{"formula": "β-Si3N4(0001) with 6.0 NH2 and 6.0 NH per nm²", "case": "etch step (*N)2(*NH)Zr(NH2) + HCl(g) → (*N)2(*NH)ZrCl + NH3(g) (HCl replacing NH2; Zr in place of the reacting Si atom; the site also has a dative bond to *NH), 1.50 nm² cell", "xc": "r2SCAN+rVV10", "remark": "the saddle covers only a later part of the step; the saddle may be that of another motion", "Zr-Cl distance at the transition state (a bond that the reaction forms) [Å]": 2.53, "N-H distance at the transition state (a bond that the reaction forms) [Å]": 1.02, "scissile Cl–H bond length in the transition structure [Å]": 3.77, "scissile Zr–N bond length in the transition structure [Å]": 3.52}
{"formula": "fluorinated monoclinic ZrO2(-111), with 18.0 F per nm²", "case": "etch step *ZrF5 + HCl(g) → *ZrF5-Cl + H (on 1 O) (HCl splitting its H-Cl bond), in-plane cell area of 1.33 nm²", "xc": "r2SCAN+rVV10", "remark": "the surface is metastable, as it has a lower form", "Zr-Cl distance at the transition state (a bond that the reaction forms) [Å]": 2.48, "scissile Cl–H bond length in the transition structure [Å]": 1.78}
{"formula": "clean TiN(100)", "case": "reaction ZrCl4 → ZrCl3* + Cl*, supercell area of 1.16 nm²", "xc": "r2SCAN+rVV10", "dTS(Zr–Cl) of the bond cleaved in the reaction [Å]": 3.96, "lower bound on the magnitude of the imaginary vibrational frequency at the transition state [cm-1]": 73, "zero-point energy of the transition state less that of the separated reactants [eV]": 0.02}
{"formula": "α-cristobalite SiO2(101) with 4.9 single silanols per nm²", "case": "etch step (*O)3ZrF + HCl(g) → (*O)2ZrClF···*OH (HCl adding across the Zr-O back bond; Zr in place of the reacting Si atom), 1.63 nm² cell", "xc": "r2SCAN+rVV10", "Zr-Cl distance at the transition state (a bond that the reaction forms) [Å]": 2.80, "O-H distance at the transition state (a bond that the reaction forms) [Å]": 1.49, "scissile Cl–H bond length in the transition structure [Å]": 1.39}